Calculations on the reaction AlH2(dmap)* → AlH2* + dmap* on Al/Cu-terminated θ-CuAl2(101) (dmap: 1-dimethylamino-2-propoxide) with harmonic transition-state theory on optB88-vdW//rev-vdW-DF2 (remark: the same calculation in rev-vdW-DF2 missed its lab check on barriers; the barrier may be far too high, as the path may not begin at the reactant's lowest pose; DFT didn't follow the whole path) yield a lg(k_rev/s⁻¹) at 300 °C, site-normalised, unit coverages of 7.3 and a base-10 logarithm of the reactive sticking coefficient at 300 °C of 0.0.

With harmonic transition-state theory on RPBE//rev-vdW-DF2, we obtain for the reaction Ir(EtCp)(cod)* → Ir(EtCp)* + cod* on Ir(100) (cod: 1,5-cyclooctadiene) (remark: only an estimate, as no saddle converged) a lg(k_rev/s⁻¹) at 300 °C, site-normalised, unit coverages of -38.7 and a base-10 logarithm of the reactive sticking coefficient at 300 °C of -33.9.

Calculations on the reaction NbCp2* + H* → Nb(Cp)* + CpH* on Si-terminated NbSi2(10-12) with harmonic transition-state theory on r²SCAN+rVV10//rev-vdW-DF2 (remark: the same calculation in rev-vdW-DF2 missed its lab check on barriers; a lower path, on which other bonds change too, may exist; the barrier may be far too high, as the path may not begin at the reactant's lowest pose; the path's real top is probably higher; only an estimate, as no saddle converged) yield a lg(k_rev/s⁻¹) at 300 °C, site-normalised, unit coverages of -11.2.

With harmonic transition-state theory on optB88-vdW//rev-vdW-DF2, we obtain for the reaction SiH3Cl* → SiH3* + Cl* on Ni/Si-terminated NiSi(111) precovered with 1.3 iPr-amd per nm² (1.54 nm² cell, iPr-amd: N,N'-diisopropylacetamidinate) (remark: the same calculation in rev-vdW-DF2 missed its lab check on clean surfaces' barriers; only an estimate, as no saddle converged) a lg(k_rev/s⁻¹) at 300 °C, site-normalised, unit coverages of -0.4 and a decadic logarithm of the reactive sticking coefficient at 300 °C in the absence of blocking by the layer of -2.0.